According to HSE, a Rh interstitial (Rh_i) in Si (charge 0, spin 1/2, about C2v symmetry, nucleus: Si with 4 Si at 2.34 to 2.36 Å, 4.84 Å from the atom with the most spin, mean of 2 alike) (remark: sensitive to the k-mesh) has a spin-up minus spin-down electron count in the atom's Voronoi cell of -0.001 electrons, a site-projected net spin of s character (PAW sphere) of -0.001 electrons and a spin-up minus spin-down p occupation in the atom's PAW sphere of -0.001 electrons.